DFT results

With DFT-r2SCAN, we obtain for an O atom (neighbours Ga at 1.80 Å (which has 3 O), Zn at 2.06 Å (4 O), Zn at 2.11 Å (4 O), Zn at 2.16 Å (4 O); 2.41 Å from the defect) at an O vacancy (charge +2; the missing O was bonded to 2 Ga and 1 Zn; nearest metals Ga at 1.9 Å, Zn at 2.2 Å, Zn at 3.3 Å, Zn at 3.5 Å and Zn at 3.5 Å) in amorphous Ga-Zn oxide (Ga:Zn = 1:5) (remark: such values missed their lab check; a learned potential made the glass; includes a lasting rearrangement of the glass) a ¹⁷O C_Q of 4.82 MHz and a quadrupolar asymmetry parameter ηQ of 0.56.

Calculations on an O atom (bonded to 2 In and 1 Ga; 3.08 Å from the defect) at an O vacancy (charge +2; the missing O was bonded to 3 In and 1 Ga; nearest metals In at 2.4 Å, In at 2.4 Å, Ga at 2.5 Å, In at 2.6 Å and Ga at 3.1 Å) in amorphous InGaO_x (In/Ga = 1/1) with HSE06 on r²SCAN geometries (remark: such values missed their lab check; a learned potential made the glass; includes a lasting rearrangement of the glass) yield a ¹⁷O C_Q of 5.38 MHz.

With LAK on r²SCAN geometries, we obtain for an O atom (neighbours Ga at 1.88 Å (which has 4 O), In at 2.18 Å (5 O), In at 2.19 Å (6 O), In at 2.22 Å (5 O); 3.11 Å from the defect) at interstitial H (charge -1; as H on metal; nearest metals In at 1.9 Å, In at 2.3 Å, Ga at 3.0 Å, Ga at 3.1 Å and In at 3.2 Å) in amorphous InGaO_x (In/Ga = 2/1) (remark: such values missed their lab check; a learned potential made the glass; usually not the lowest form at this charge) a ¹⁷O C_Q of -2.30 MHz and a quadrupolar asymmetry parameter ηQ of 0.75.

With HSE06 on r²SCAN geometries, we obtain for an O atom (bonded to 2 In and 1 Ga; 2.88 Å from the defect) at an O vacancy with one H 2.3 Å away (charge -1; as H on metal; the missing O was bonded to 3 In; the metals nearest to the vacant site are In at 1.3 Å, In at 2.0 Å, In at 2.5 Å, In at 3.7 Å and In at 3.8 Å) in amorphous In-Ga oxide (In:Ga = 3:1) (remark: such values missed their lab check; a learned potential made the glass; the structure isn't a minimum in HSE06; it may ionize in a larger cell; metals trap two of the electrons, and in HSE06 such forms are almost never as stable as charge +1) a ¹⁷O C_Q of 5.37 MHz.

With HSE06 on r²SCAN geometries, we obtain for an O atom (bonded to 2 In and 1 Ga; 3.13 Å from the defect) at an O vacancy (charge 0; the missing O was bonded to 2 In, 1 Ga and 1 Zn; nearest metals Zn at 1.7 Å, Ga at 1.7 Å, In at 2.4 Å, In at 2.4 Å and Ga at 3.3 Å) in In-Ga-Zn oxide (amorphous, 4:1:1 metal atomic ratio) (remark: such values missed their lab check; a learned potential made the glass) a ¹⁷O C_Q of 5.85 MHz.

Calculations on an O atom (of a hydroxyl; neighbours In at 2.27 Å (which has 5 O), In at 2.30 Å (4 O), In at 2.31 Å (5 O); H at 0.985 Å; 0.99 Å from the defect) at an O vacancy holding two H (charge +2; as one H on metal and a hydroxyl; the missing O was bonded to 3 In; nearest metals In at 2.2 Å, In at 2.3 Å, In at 2.4 Å, In at 3.2 Å and In at 3.2 Å) in In₂O₃ in the amorphous phase with LAK on r²SCAN geometries (remark: such values missed their lab check; a learned potential made the glass) yield a ¹⁷O C_Q of -5.47 MHz and a quadrupolar asymmetry parameter ηQ of 0.23.

Calculations on an O atom (bonded to 1 In and 2 Ga at 1.85 to 2.48 Å) in amorphous InGaO_x (In/Ga = 1/5) (defect-free quenched configuration #6) with DFT-r2SCAN (remark: such values missed their lab check; a learned potential made the glass) yield a ¹⁷O C_Q of 4.55 MHz and a quadrupolar asymmetry parameter ηQ of 0.55.

With HSE06 on r²SCAN geometries, we obtain for an O atom (bonded to 3 Ga; 2.95 Å from the defect) at interstitial H (charge +1; as a hydroxyl; nearest metals Ga at 2.4 Å, Ga at 2.4 Å, Ga at 2.6 Å, Ga at 2.7 Å and Ga at 3.4 Å) in amorphous Ga2O3 (remark: such values missed their lab check; a learned potential made the glass) a ¹⁷O C_Q of 6.43 MHz.

With DFT-r2SCAN, we obtain for an O atom (bonded to 2 Ga and 1 Zn; 3.36 Å from the defect) at an O vacancy holding one H (charge +1; as H on metal; the missing O was bonded to 2 Ga and 2 Zn; nearest metals Zn at 1.7 Å, Ga at 1.9 Å, Ga at 2.3 Å, Zn at 2.4 Å and Ga at 3.4 Å) in In-Ga-Zn oxide (amorphous, 1:3:2 metal atomic ratio) (remark: such values missed their lab check; a learned potential made the glass) a ¹⁷O C_Q of 4.55 MHz and a quadrupolar asymmetry parameter ηQ of 0.31.

With HSE06 on r²SCAN geometries, we obtain for an O atom (bonded to 3 Ga; 2.96 Å from the defect) at an O vacancy (charge +2; the missing O was bonded to 3 Ga and 1 Zn; nearest metals Ga at 1.9 Å, Ga at 2.3 Å, Zn at 2.5 Å, Ga at 2.8 Å and Ga at 3.0 Å) in amorphous GaZnO_x (Ga/Zn = 5/1) (remark: such values missed their lab check; a learned potential made the glass; includes a lasting rearrangement of the glass) a ¹⁷O C_Q of 6.12 MHz.

Calculations on an O atom (bonded to 2 In, 1 Ga and 1 Zn at 1.96 to 2.17 Å) in In-Ga-Zn oxide (amorphous, 1:4:1 metal atomic ratio) (defect-free quenched configuration #4) with HSE06 on r²SCAN geometries (remark: such values missed their lab check; a learned potential made the glass) yield a ¹⁷O C_Q of -1.24 MHz.

With HSE06 on r²SCAN geometries, we obtain for an O atom (bonded to 1 Ga and 3 Zn at 1.88 to 2.06 Å) in amorphous GaZnO_x (Ga/Zn = 1/2) (defect-free quenched configuration #6) (remark: such values missed their lab check; a learned potential made the glass) a ¹⁷O C_Q of -2.13 MHz.

Calculations on an O atom (bonded to 2 In and 2 Zn; 3.29 Å from the defect) at an O vacancy holding two H (charge +2; as one H on metal and a hydroxyl; the missing O was bonded to 2 In and 1 Zn; nearest metals In at 1.8 Å, Zn at 2.5 Å, Zn at 2.7 Å, In at 2.8 Å and Zn at 3.2 Å) in In-Ga-Zn oxide (amorphous, 2:1:2 metal atomic ratio) with HSE06 on r²SCAN geometries (remark: such values missed their lab check; a learned potential made the glass; the structure isn't a minimum in HSE06; includes a lasting rearrangement of the glass; the sign means little, as η is near 1) yield a ¹⁷O C_Q of -3.01 MHz.

Calculations on an O atom (bonded to 2 Ga and 1 Zn; 3.64 Å from the defect) at an O vacancy (charge +2; the missing O was bonded to 2 Ga and 1 Zn; nearest metals Ga at 2.3 Å, Zn at 2.3 Å, Ga at 2.4 Å, Ga at 3.1 Å and Ga at 3.4 Å) in amorphous Ga-Zn oxide (Ga:Zn = 2:1) with HSE06 on r²SCAN geometries (remark: such values missed their lab check; a learned potential made the glass) yield a ¹⁷O C_Q of 5.66 MHz.

With DFT-r2SCAN, we obtain for an O atom (bonded to 4 Zn; 3.28 Å from the defect) at an O vacancy holding one H (charge +1; as H on metal; the missing O was bonded to 1 In and 3 Zn; nearest metals In at 2.0 Å, Zn at 2.1 Å, Zn at 2.3 Å, Zn at 3.1 Å and Zn at 3.2 Å) in amorphous InZnO_x (In/Zn = 1/5) (remark: such values missed their lab check; a learned potential made the glass) a ¹⁷O C_Q of 4.37 MHz and a quadrupolar asymmetry parameter ηQ of 0.30.

With LAK on r²SCAN geometries, we obtain for an O atom (bonded to 2 Ga and 1 Zn; 2.70 Å from the defect) at an O vacancy holding one H (charge -1; as H on metal; the missing O was bonded to 2 Ga and 1 Zn; nearest metals Ga at 1.5 Å, Ga at 1.7 Å, Zn at 2.1 Å, Zn at 3.2 Å and Zn at 3.4 Å) in In-Ga-Zn oxide (amorphous, 1:1:2 metal atomic ratio) (remark: such values missed their lab check; a learned potential made the glass; metals trap two of the electrons, and in HSE06 such forms are almost never as stable as charge +1) a ¹⁷O C_Q of 4.76 MHz.

With DFT-r2SCAN, we obtain for an O atom (bonded to 2 Ga and 1 Zn; 2.84 Å from the defect) at interstitial H (charge -1; as H on metal; nearest metals Zn at 1.6 Å, In at 2.2 Å, Zn at 2.6 Å, Ga at 2.7 Å and Ga at 3.1 Å) in amorphous In-Ga-Zn oxide (In:Ga:Zn = 1:3:6) (remark: such values missed their lab check; a learned potential made the glass; usually not the lowest form at this charge; includes a lasting rearrangement of the glass) a ¹⁷O C_Q of 5.63 MHz and a quadrupolar asymmetry parameter ηQ of 0.76.

Calculations on an O atom (bonded to 1 In and 3 Zn; 3.26 Å from the defect) at interstitial H (charge -1; as a hydroxyl; nearest metals Zn at 2.3 Å, Zn at 2.5 Å, In at 2.8 Å, Zn at 3.3 Å and In at 3.3 Å) in amorphous InZnO_x (In/Zn = 1/1) with DFT-r2SCAN (remark: such values missed their lab check; a learned potential made the glass; it may ionize in a larger cell; metals trap two of the electrons, and in HSE06 such forms are almost never as stable as charge +1; the sign means little, as η is near 1) yield a ¹⁷O C_Q of -1.83 MHz and a quadrupolar asymmetry parameter ηQ of 0.90.

With HSE06 on r²SCAN geometries, we obtain for an O atom (bonded to 1 Ga and 3 Zn at 1.91 to 2.17 Å) in amorphous GaZnO_x (Ga/Zn = 1/1) (defect-free quenched configuration #8) (remark: such values missed their lab check; a learned potential made the glass) a ¹⁷O C_Q of -2.93 MHz.

Calculations on an O atom (bonded to 2 In and 2 Zn at 1.94 to 2.44 Å) in amorphous InZnO_x (In/Zn = 1/2) (defect-free quenched configuration #6) with DFT-r2SCAN (remark: such values missed their lab check; a learned potential made the glass) yield a ¹⁷O C_Q of 2.80 MHz and a quadrupolar asymmetry parameter ηQ of 0.39.

With HSE06 on r²SCAN geometries, we obtain for an O atom (bonded to 3 In and 1 Ga at 2.13 to 2.16 Å) in amorphous In-Ga-Zn oxide (In:Ga:Zn = 2:3:1) (defect-free, quenched sample 6) (remark: such values missed their lab check; a learned potential made the glass) a ¹⁷O C_Q of 2.40 MHz.

Calculations on an O atom (bonded to 3 In and 1 Zn; 2.68 Å from the defect) at an O vacancy holding one H (charge -1; as H on metal; the missing O was bonded to 2 In, 1 Ga and 1 Zn; nearest metals Ga at 1.8 Å, In at 2.1 Å, In at 2.2 Å, Zn at 2.2 Å and In at 3.5 Å) in In-Ga-Zn oxide (amorphous, 5:1:3 metal atomic ratio) with HSE06 on r²SCAN geometries (remark: such values missed their lab check; a learned potential made the glass; it may ionize in a larger cell; metals trap two of the electrons, and in HSE06 such forms are almost never as stable as charge +1) yield a ¹⁷O C_Q of -4.13 MHz.

With DFT-r2SCAN, we obtain for an O atom (bonded to 1 In and 3 Zn; 3.88 Å from the defect) at interstitial H (charge -1; as a hydroxyl; nearest metals Zn at 2.4 Å, Zn at 2.4 Å, Zn at 2.7 Å, Zn at 2.8 Å and Zn at 2.9 Å) in amorphous InZnO_x (In/Zn = 1/3) (remark: such values missed their lab check; a learned potential made the glass; it may ionize in a larger cell; metals trap two of the electrons, and in HSE06 such forms are almost never as stable as charge +1; includes a lasting rearrangement of the glass) a ¹⁷O C_Q of 1.43 MHz and a quadrupolar asymmetry parameter ηQ of 0.73.

With DFT-r2SCAN, we obtain for an O atom (bonded to 1 In, 2 Ga and 1 Zn at 1.86 to 2.30 Å) in In-Ga-Zn oxide (amorphous, 3:1:1 metal atomic ratio) (defect-free quenched configuration #7) (remark: such values missed their lab check; a learned potential made the glass; the sign means little, as η is near 1) a ¹⁷O C_Q of 3.36 MHz and a quadrupolar asymmetry parameter ηQ of 0.99.

Calculations on an O atom (bonded to 4 In at 2.09 to 2.37 Å) in amorphous In-Ga-Zn oxide (In:Ga:Zn = 5:1:6) (defect-free, quenched sample 7) with HSE06 on r²SCAN geometries (remark: such values missed their lab check; a learned potential made the glass) yield a ¹⁷O C_Q of 2.99 MHz.

With LAK on r²SCAN geometries, we obtain for an O atom (bonded to 3 In and 1 Zn; 2.70 Å from the defect) at an O vacancy holding two H (charge +2; as one H on metal and a hydroxyl; the missing O was bonded to 3 In; nearest metals In at 2.0 Å, In at 2.3 Å, In at 2.7 Å, Zn at 2.8 Å and In at 3.5 Å) in amorphous InZnO_x (In/Zn = 5/1) (remark: such values missed their lab check; a learned potential made the glass) a ¹⁷O C_Q of -1.05 MHz.

With LAK on r²SCAN geometries, we obtain for an O atom (bonded to 2 In and 2 Zn; 3.87 Å from the defect) at interstitial H (charge +1; as a hydroxyl; nearest metals In at 2.6 Å, In at 2.7 Å, In at 2.8 Å, In at 2.9 Å and Ga at 3.1 Å) in amorphous In-Ga-Zn oxide (In:Ga:Zn = 4:2:3) (remark: such values missed their lab check; a learned potential made the glass) a ¹⁷O C_Q of 2.17 MHz.

With DFT-r2SCAN, we obtain for an O atom (bonded to 2 Ga and 2 Zn; 3.27 Å from the defect) at an O vacancy with one H 2.1 Å away (charge -1; as H on metal; the missing O was bonded to 2 In, 1 Ga and 1 Zn; the metals nearest to the vacant site are In at 1.3 Å, In at 2.1 Å, Ga at 2.3 Å, Zn at 2.7 Å and Ga at 3.4 Å) in amorphous InGaZnO4 (cooled at 3 K/ps) (remark: such values missed their lab check; a learned potential made the glass; metals trap two of the electrons, and in HSE06 such forms are almost never as stable as charge +1) a ¹⁷O C_Q of 2.65 MHz and a quadrupolar asymmetry parameter ηQ of 0.64.

With LAK on r²SCAN geometries, we obtain for an O atom (bonded to 2 In and 2 Zn; 2.54 Å from the defect) at an O vacancy (charge 0; the missing O was bonded to 3 In and 1 Zn; nearest metals In at 1.9 Å, Zn at 2.3 Å, In at 2.4 Å, In at 2.5 Å and Zn at 2.8 Å) in In-Ga-Zn oxide (amorphous, 2:1:3 metal atomic ratio) (remark: such values missed their lab check; a learned potential made the glass; it may ionize in a larger cell) a ¹⁷O C_Q of 1.87 MHz.

With LAK on r²SCAN geometries, we obtain for an O atom (bonded to 4 Ga; 2.77 Å from the defect) at an O vacancy holding one H (charge +1; as H on metal; the missing O was bonded to 1 In and 2 Ga; nearest metals Ga at 1.8 Å, Ga at 1.9 Å, In at 2.1 Å, Ga at 3.0 Å and Ga at 3.3 Å) in amorphous InGaO_x (In/Ga = 1/2) (remark: such values missed their lab check; a learned potential made the glass) a ¹⁷O C_Q of -2.78 MHz.

Calculations on an O atom (bonded to 1 In and 2 Ga; to 2 In and 2 Ga without the defect; 3.35 Å from the defect) at an O vacancy (charge +2; the missing O was bonded to 1 In and 2 Ga; nearest metals Ga at 2.1 Å, Ga at 2.3 Å, In at 3.2 Å, In at 3.4 Å and Ga at 3.5 Å) in In-Ga-Zn oxide (amorphous, 1:2:1 metal atomic ratio) with HSE06 on r²SCAN geometries (remark: such values missed their lab check; a learned potential made the glass; the structure isn't a minimum in HSE06; includes a lasting rearrangement of the glass) yield a ¹⁷O C_Q of 5.06 MHz.

Calculations on an O atom (bonded to 1 Ga and 2 Zn at 1.85 to 1.99 Å) in amorphous In-Ga-Zn oxide (In:Ga:Zn = 1:1:4) (defect-free, quenched sample 6) with HSE06 on r²SCAN geometries (remark: such values missed their lab check; a learned potential made the glass; the sign means little, as η is near 1) yield a ¹⁷O C_Q of 3.52 MHz.